Computed values

Task: estimate the DFT-PBE result for IrZrSi2 in Pmn2_1.
Answer: D_calc 9.008 g cm⁻³, average distance from each atom to its closest neighbor 2.554 Å, lattice parameter a 4.030 Å, length of lattice vector b 5.837 Å, c 5.322 Å and mean Ir-site bond distance (CN = 7) 2.553 Å